Simulation summary

Q: What does HSE06 give for Ni_W–H_ad defect pair in a free-standing trigonal-prismatic (2H) WSe₂ monolayer (remark: such values missed their lab check)?
A: The (+1/0) thermodynamic transition level above the valence band edge is 0.41 eV, the (+1/0) thermodynamic transition level below the conduction band edge is 1.66 eV, the ε(+1/0) − E_vac is -5.06 eV, the (0/−1) thermodynamic transition level above the valence band edge is 1.22 eV, the (0/−1) thermodynamic transition level below the conduction band edge is 0.86 eV and the ε(0/-1) − E_vac is -4.26 eV.

Task: estimate the harmonic transition-state theory on RPBE//rev-vdW-DF2 result for the reaction Ru(cyclo[CCHCHCHCHCH])(chd)* → Ru(chd)* + cyclo[CCHCHCHCHCH]* on Al/Ru-terminated RuAl(110) (chd: 1,3-cyclohexadiene) (remark: an adsorbate's ring lies on the surface, and has nearly left its metal).
Answer: log10 of the rate constant of the forward reaction in s⁻¹ at 200 °C 0.2, log10 of the rate constant of the forward reaction in s⁻¹ at 300 °C 2.4 and log10 of the rate constant of the forward reaction in s⁻¹ at 400 °C 4.0

Q: What does optB88-vdW//rev-vdW-DF2 give for the reaction Ir(MeCp)(cod)* → Ir(cyclo[CCH2CH2CHCHCH2CH2CH])(MeCp)* + H* on Ir(211) precovered with 7.7 O per nm² (1.82 nm² cell, cod: 1,5-cyclooctadiene) (remark: the same calculation in rev-vdW-DF2 missed its lab check on clean surfaces' barriers; an adsorbed state may be short-lived)?
A: The activation energy (Ea) relative to the adsorbed reactant state is 2.45 eV.

Q: What does HISS give for aluminum on the hafnium site in ordered Hf₀.₅Zr₀.₅O₂ [Pc] (μ_tot(q = 0) = 1 μB, μ_tot(q = -1) = 0 μB) (remark: the same atoms are lower as another defect; such values missed their lab check)?
A: The full width at half maximum of the emission band at 0 K for electron capture at charge 0 is 0.59 eV.

Task: estimate the PBEsol result for Zn-Hf co-doped wurtzite AlN with 8.33% Zn and 8.33% Hf on the cation sites (uniform switching path through layered-hexagonal, (0001) film, ε_biax = +1%, one quasirandom Al₄₀Zn₄Hf₄N₄₈ cell) (remark: not checked against measurements).
Answer: ferroelectric switching barrier 258.1 meV per formula unit, energy of the switched state relative to the initial state, with the dopant sites unchanged 0.4 meV per formula unit and spontaneous polarisation along c, taken as half the switched charge 119.1 μC cm⁻²

Q: What does r2SCAN-D4//ωB97X-D3(BJ) give for the gas-phase abstraction Ir(EtCp)(CO)2 + O → Ir(cyclo[C(CHCH3)CHCHCHCH])(CO)2 + OH (remark: the same calculation in ωB97M-V missed its lab check on transition metals' reaction enthalpies)?
A: The reaction enthalpy ΔHr (298 K) is -90.0 kJ/mol.

Q: What does r2SCAN+rVV10 give for Ta4 cluster on Pt(111) (energetically preferred flat adsorption geometry) (remark: the program warned about an electronic state)?
A: The d_min(Ta-Ta) in the cluster is 2.66 Å, the shortest bond length to surface Pt is 2.42 Å, the Bader charge transfer from the cluster to the support (positive when the cluster loses electrons) is 3.44 e, the cluster net spin magnetic moment from Hirshfeld analysis is 1.0 μB and the adhesion energy relative to the free cluster frozen in its supported geometry (positive = bound) is 19.06 eV.

Task: estimate the LDA on r2SCAN+rVV10 geometries result for a Pca2_1 ZrO₂ (011) slab in vacuum (12 cation layers) (polar axis [001], coverage of 3 H₂O per 38 Å² on each face, with 1 H⁺ per 38 Å² shifted from the positive face to the negative face) (remark: not checked against measurements; some molecules are loosely bound and turn easily; sensitive to the arrangement of H).
Answer: vacuum level of the positively polarized surface relative to the negatively polarized surface -0.66 eV

Task: estimate the DD-RSH-CAM result for a carbon interstitial in 3R-molybdenum disulphide (remark: a lower state may be missing; this method missed its lab check).
Answer: (0/−1) thermodynamic transition level above the valence band edge 0.57 eV, (0/−1) thermodynamic transition level below the conduction band edge 0.75 eV, (−1/−2) thermodynamic transition level above the valence band edge 1.00 eV and (−1/−2) thermodynamic transition level below the conduction band edge 0.32 eV

Q: What does HSE06 give for the complex formed by gallium on the germanium site and antimony on the germanium site in rutile germania [P4₂/mnm] (energetically preferred configuration in each charge state) (remark: not checked against measurements)?
A: The V_rel (q = 0) is 9.0 Å^3, the biaxial strain coefficient of the formation energy, (001) plane, tensile strain positive, charge state q = 0 is -143 meV/% and the formation energy change per unit tensile strain under [100] uniaxial stress, defect charge 0 is -39 meV/%.

Task: estimate the HSE06 on r2SCAN geometries result for Cu on Ge's site at the perfect screw dislocation in germanium [Fd3̄m] (Burgers vector 1/2⟨110⟩, line along ⟨110⟩, core structure: glide set, reconstructed with a double period, one defect per 16.1 Å of line) (remark: not checked against measurements; an electronic state is unsure).
Answer: stable q (core site, EF 48% of the way from VBM to CBM) -1 e, ground-state charge of the defect in bulk material away from the dislocation, Fermi level 48% of the gap above the valence band edge -2 e, charge transition level ε(+1/0) in the bulk, relative to the VBM 0.02 eV, charge transition level ε(0/-1) in the bulk, relative to the VBM 0.10 eV, charge transition level ε(-1/-2) in the bulk, relative to the VBM 0.36 eV and charge transition level ε(-2/-3) in the bulk, relative to the VBM 0.55 eV

Task: estimate the binary-encounter-Bethe (BEB) theory on G0W0 levels//ωB97X-D3(BJ) result for gaseous TeO2Cl2 (name: dichlorodioxotellurium) (remark: this method missed its lab check).
Answer: σ_max (total electron-impact ionization) 13.1 Å²

Q: What does r2SCAN give for silicon diffusion via vacancies in hafnium diboride [P6/mmm] (replacing hafnium, with a hafnium-site vacancy as its partner)?
A: The Bader charge on Si at the saddle point is 0.52 e, the Si magnetic moment at the saddle point is 0 μB, the saddle-point relaxation volume is 1.9 Å^3, the shortest Si-B interatomic distance at the saddle point is 2.19 Å and the shortest Si-Hf interatomic distance at the saddle point is 2.55 Å.

Q: What does HSE06 ΔSCF give for a Zn atom (bonded to 4 O at 1.96 to 2.02 Å; 2.5 Å from the defect's centre; 3.9 Å into the amorphous InGaZnO4 from the interface) at an O vacancy with added H (charge +3; 1.6 Å into the amorphous InGaZnO4 from the interface) in a stack of amorphous Al2O3 on amorphous InGaZnO4 (remark: atoms' shifts narrowly missed their lab check; one small model of the interface; includes a wider rearrangement of the stack; an unsure alignment; atoms move off their sites; the passivant doesn't stay bonded at the defect)?
A: The Zn 2p binding energy shift with respect to the same atom without the defect is 0.94 eV.

Task: estimate the HSE06 result for an oxygen–silicon divacancy in zircon-type ZrSiO₄ (charge -3, spin 1/2, about Cs symmetry, nucleus: Zr with 7 O at 2.14 to 2.30 Å, with the most spin) (remark: hardly checked against measurements for such a metal; the orbital term is left out, and may be large; the isotropic part lacks core polarization).
Answer: ⁹¹Zr anisotropic hyperfine coupling constant b (A∥ = a + 2b) -20.2 MHz

Task: estimate the PBEsol result for diffusion of the O vacancy along the Σ3 (112)[1-10] symmetric tilt grain boundary in rock-salt MgO (net charge 0 e) (remark: the same calculation in r2SCAN missed its lab check).
Answer: barrier height for diffusive migration along [11̄0] 2.40 eV and barrier height for diffusive migration along [111̄] 2.40 eV